Task: estimate the r²SCAN result for theta-aluminum oxide.
Answer: lowest optical phonon at the zone centre (negative if imaginary) 200.4 cm⁻¹